| Compound | Case | Theory | Remark | Result |
|---|---|---|---|---|
| amorphous InGaZnO4 of low density (4.75 g/cm³) | In atom (neighbours O at 1.99, 2.03, 2.07 and 2.14 Å; nearest metal Ga at 2.89 Å), defect-free, quenched sample 7 | HSE06 ΔSCF on r2SCAN geometries | not checked against measurements; a learned potential made the glass | In 3d XPS binding energy shift vs. the mean over In atoms in the defect-free film 0.42 eV |
| non-crystalline SiO2 with 4.1 surface OH groups per square nanometer | (2,4-dimethylpentadienyl)(ethylcyclopentadienyl)ruthenium adsorbed on a full inhibitor layer of acetic acid (bound by AcOH + OH* → C2H3O2* + H2O; 3.4 per nm²), less one molecule per cell,, 1.45 nm² surface unit cell | optB88-vdW//r2SCAN+rVV10 | not checked against measurements; one patch of a glass that a learned potential made; the slab has a lower form | energy of molecular adsorption, with negative values meaning bound -1.06 eV |